- Sc3SiSe (P21/m): GGA-PBEsol lowest Γ-point phonon frequency excluding acoustic modes (imaginary reported as negative) 78.62 cm^-1
- N1 P1 Ti3 (Cmcm), (110) surface plane, slab thickness = 9.1 Å: r²SCAN ⟨d$_{NN}$⟩ 2.110 Å, slab thickness between the outermost nuclei 8.084 Å, min. internuclear distance 1.971 Å
- Hf3 Pt1 S8, neutral vacant sulfur site ($\mathrm{Vac_{S}}$) (site 4 of 4) in a sheet, 36-atom simulation cell: LDA (remark: doubtful) ionization potential (IP) 6.3 eV
- Ni2 S1 Se2 Sn1 (C2/m): r²SCAN cell volume per atom 18 Å3/atom
- Nb1 Pd1 Te2 (P2$_1$/c), two-dimensional crystal, 2-layer slab: HISS DOS near E$_F$ (about ±0.2 eV) 0.198 states/eV per atom
- CeCoSb2 (P4/nmm), (101) surface, 7.8 Å film: r2SCAN+SOC (remark: doubtful: it includes the strain energy of another functional's geometry) E$_{surf}$ 0.8 J/m2
- Cu1 Ti3 Zn2 (P4/mmm): N12 (remark: doubtful: it includes the strain energy of another functional's geometry) formation energy from the elements -0.1 eV per atom
- Cs2 Ge1 I4 (I4/mmm): GGA-PBEsol elastic stiffness coefficient c$_{13}$ 5.67 GPa, elastic stiffness coefficient c$_{33}$ 27.25 GPa, elastic stiffness coefficient c$_{44}$ 2.36 GPa, Poisson's ratio ν$_H$ in the Hill approximation 0.316
- Mg2 Pt9 Y1 (P4/mmm), copper substituting for magnesium ($\mathrm{Cu_{Mg}}$), 1 of 4 replaced: r²SCAN substitution energy 2.2 eV
- Ca3Cu3Zn8 (C2/m), neutral Zn vacancy (5-fold site), 28-atom cell, from the pure elements: LDA (remark: doubtful: it includes the strain energy of another functional's geometry) defect formation energy 1.2 eV
- Al1 C1 O1 Y1 (R$\bar{3}$m), (11$\bar{2}$0) surface plane, slab thickness = 6.9 Å: MACE-MPA-0 (machine-learned potential) E$_{surf}$ 1.5 J/m2
- TiSe3 (P21/m), P substituting for Se (site 3 of 3), 1 in 24: LDA (remark: doubtful: it includes the strain energy of another functional's geometry) substitution energy 1.4 eV
- Ga1 Hf3 N2 (P6$_3$/mmc), sulfur substituting for nitrogen ($\mathrm{S_{N}}$), 1 of 16 replaced: r²SCAN (remark: doubtful) substitution energy 2.3 eV
- YScAgCu (P4mm), (110) surface, 4.8 Å film: HSEsol (remark: doubtful: it includes the strain energy of another functional's geometry) E$_{surf}$ 1.2 J/m2
- Y5ScAl4 (P4/mmm): vdW-DF2 DOS near E$_F$ (about ±0.4 eV) 0.778 states/eV per atom
- Al1 Ga2 In4 O12 Sc1 (P1): GGA-PBEsol (remark: doubtful: it relaxed to a cell whose proportions differ from the given one's by over 8%) formation energy from the elements -2.1 eV per atom
- Cd1 Mg1 S6 Zn4 (R3), mercury substituting for cadmium ($\mathrm{Hg_{Cd}}$), 1 of 4 replaced: HISS calculated largest eigenvalue gap in the neighborhood of the Fermi level 3.710 eV, calculated gap between the highest occupied and lowest unoccupied levels 3.710 eV
- L12 Au$_3$Cu: LDA DOS near E$_F$ (about ±0.4 eV) 0.274 states/eV per atom
- Pb5S2SeTe2 (Imm2), (010) surface, 12.4 Å film: revTPSS electron affinity χ 3.3 eV
- Se2 Sn1 Ta1 (P$\bar{6}$m2), (11$\bar{2}$0) surface plane, slab thickness = 5.1 Å: HSE electron work function 4.8 eV
- Cr3Si-type V$_3$Ni, niobium substituting for vanadium ($\mathrm{Nb_{V}}$), 1 of 24 replaced: r2SCAN+SOC (remark: doubtful: it includes the strain energy of another functional's geometry) substitution energy 0.4 eV
- Ca4 In3 Mg1 (R$\bar{3}$m), tin substituting for magnesium ($\mathrm{Sn_{Mg}}$), 1 of 4 replaced: HSE DOS near E$_F$ (about ±0.4 eV) 0.399 states/eV per atom
- Ce1 Cu2 Mg1 (P6$_3$/mmc): GGA-PBEsol formation energy from the elements -0.1 eV per atom
- As1 Li2 Se4 Tl1 (I$\bar{4}$2m): GGA-PBEsol elastic stiffness coefficient c$_{33}$ 29.26 GPa, elastic stiffness coefficient c$_{44}$ 11.20 GPa, maximum zone-centre vibrational frequency of the computational cell 323.4 cm^-1, Poisson's ratio ν$_H$ in the Hill approximation 0.300, longitudinal acoustic velocity (polycrystalline average) 2.898 km/s, aggregate shear-wave velocity V$_S$ 1.549 km/s